1. hexagonal Ti$_3$ZnN (P6$_3$/mmc, hexagonal): DFT (r2SCAN) real dielectric function ε$_1$(633 nm) 5.2, imaginary dielectric function ε$_2$(633 nm) 26
2. tetragonal LaNiCuSn$_2$ (P4/nmm, tetragonal): DFT (r2SCAN) ρλ along the worst axis 24.6 ×10⁻¹⁶ Ω m²
3. trigonal SrTe$_2$O$_6$ (P312, trigonal): DFT (r2SCAN) average Bader volume per Sr atom 18.2 Å3, average Bader volume per Te atom 11.9 Å3, average Bader volume per O atom 16.1 Å3
4. CrCoAl5 (P4/mmm): DFT (r2SCAN) J$_s$ 0.38 T, Fermi-level spin polarization 2 %